At the r2SCAN+rVV10 level, a surface Al atom (bonded to 6 Al, and to F of the adsorbate; 0.4 Å above the adsorbate-free surface's top heavy atom; one of 2 alike) beside reacted F2 (split into 2 × F (on Al)) on bare Al(111) (coverage 0.91 per nm²) (remark: other products may be lower) shows a shortest Al–Al bond length of 2.85 Å, a maximum Al–Al bond length of 2.87 Å and a distance from surface Al to the bonded F atom of the adsorbate of 1.68 Å.